Compound & Symmetry & System & Functional & Remark & Result & measured \\
\hline
ReW & #65 & (100) plane strained biaxially by +1% & PBEsol & - & density of states within about 0.2 eV of the Fermi energy 0.841 states/eV per atom; mean carrier speed at the Fermi energy 6.792 10⁵ m/s; strain-induced change in total energy 4.596 meV/atom; average in-plane stress (σ_xx + σ_yy)/2 (tensile > 0) 4.499 GPa & - \\
rock-salt TiN & - & (001) plane strained biaxially by -2% & RPBE & - & density of states within about 0.2 eV of the Fermi energy 0.419 states/eV per atom; mean carrier speed at the Fermi energy 7.078 10⁵ m/s; strain-induced change in total energy 16.73 meV/atom; average in-plane stress (σ_xx + σ_yy)/2 (tensile > 0) -13.98 GPa & - \\
IrCo₂PdGe₂ & #187 & - & LDA & - & density of states within about 0.2 eV of the Fermi energy 1.050 states/eV per atom; spin polarization around the Fermi energy -40.10 %; maximum site-projected spin moment 0.853 μB & - \\
VNbTaN₃ & #156 & uniaxial strain ε = +1.5% along [0001] & PBEsol & doubtful & density of states within about 0.2 eV of the Fermi energy 0.105 states/eV per atom & - \\
VTe₂ & - & atomically thin sheet & LDA & doubtful & density of states within about 0.2 eV of the Fermi energy 0.889 states/eV per atom; maximum site-projected spin moment 0.002 μB & - \\
RuNi3 & Pmmn & - & PBE & - & density of states within about 0.2 eV of the Fermi energy 1.781 states/eV per atom & - \\
WC-type NbN & P-6m2 & - & r2SCAN & - & density of states within about 0.2 eV of the Fermi energy 0.084 states/eV per atom; VRH shear modulus G 225.7 GPa; E_VRH 552.0 GPa; second-order elastic constant C11 598.8 GPa; second-order elastic constant C12 218.0 GPa; second-order elastic constant C13 137.9 GPa & NbN (hexagonal): Young's modulus = 480 GPa; NbN (phase not stated): shear modulus = 156 GPa (isotropic average) \\
CdSnSbBi & #160 & - & PBE & - & density of states within about 0.2 eV of the Fermi energy 0.527 states/eV per atom & - \\
Ni₄PdCo₂Fe & #115 & - & PBEsol & - & density of states within about 0.2 eV of the Fermi energy 1.105 states/eV per atom; spin polarization around the Fermi energy -70.02 %; maximum site-projected spin moment 2.638 μB & - \\
L12 Pd₃Mn & - & - & r2SCAN+rVV10 & - & density of states within about 0.2 eV of the Fermi energy 0.770 states/eV per atom; mean carrier speed at the Fermi energy 4.036 10⁵ m/s; spin polarization around the Fermi energy -33.84 %; maximum site-projected spin moment 4.125 μB & Pd3Mn (long-period Cu3Au-type superlattice, I4/mmm): ordered moment = 4.1 μB (powder, for Mn, neutron diffraction) \\
SnCd2Se3 & I4/mmm & -2.4% biaxial strain in the (100) plane & PW91 & - & density of states within about 0.2 eV of the Fermi energy 0.151 states/eV per atom & - \\
CoNiSi2 & P21 & +2% uniaxial strain along [001] & r2SCAN+rVV10 & - & density of states within about 0.2 eV of the Fermi energy 0.391 states/eV per atom & - \\
AgGaSeTe & Cm & -2.4% uniaxial strain along [001] & r2SCAN & - & density of states within about 0.2 eV of the Fermi energy 0.355 states/eV per atom; mean carrier speed at the Fermi energy 6.741 10⁵ m/s & - \\
AlTi₅I₂ & #139 & uniaxial strain ε = -1% along [001] & LDA & doubtful: the average over energy may be far from the value at the Fermi level itself, and can even change the other way & density of states within about 0.2 eV of the Fermi energy 1.029 states/eV per atom & - \\
Co₂IrTi & #123 & (110) plane strained biaxially by +0.5% & r2SCAN & - & density of states within about 0.2 eV of the Fermi energy 0.964 states/eV per atom; mean carrier speed at the Fermi energy 3.171 10⁵ m/s; strain-induced change in total energy 0.859 meV/atom; average in-plane stress (σ_xx + σ_yy)/2 (tensile > 0) 2.607 GPa & - \\
AgCu5Sn2 & Pm & -0.5% biaxial strain in the (001) plane & RPBE & - & density of states within about 0.2 eV of the Fermi energy 0.253 states/eV per atom & - \\